With r²SCAN+rVV10, we obtain for Ga2Te3 (Pnnm) a calculated least direct gap of 0.59 eV.

Calculations on the (001) facet of orthorhombic Zr3N4 with r2SCAN yield an ionization energy of 5.3 eV.

Calculations on Hf2TiNb4C5 (P-1) with r2SCAN yield a volume of 13 Å³/atom.

Calculations on In7GaO12 (R-3) with r2SCAN yield a volume of 13 Å³/atom.

With r²SCAN+rVV10, we obtain for Ge3Si2 (P4_12_12) a net magnetic moment of 0.0 μB/atom.

With r2SCAN, we obtain for As3S4Cl (Pmn21) a net magnetic moment of 0.0 μB/atom.

Calculations on KSc12Hf6C8N7Cl6 (P31m) with r2SCAN yield a formation energy of -1.7 eV/atom.

With r2SCAN, we obtain for the (201) facet of Zr3Ti2Si3 (Pnma) a surface energy of 2.0 J/m2.

Calculations on K2Ag8MnAl5F28 (P2/m) with r²SCAN+rVV10 yield a bulk modulus of 61 GPa.

Calculations on Ag2CoGeO4 (Pc) with r²SCAN+U (remark: the crystal is unstable) yield an energy to give off O2 of 0.18 eV per molecule.

With r2SCAN, we obtain for Hf8C3N4 (C2/m) a net magnetic moment of 0.0 μB/atom.

Calculations on Tl2GaCl9 (C222_1) with r2SCAN yield a net magnetic moment of 0.0 μB/atom.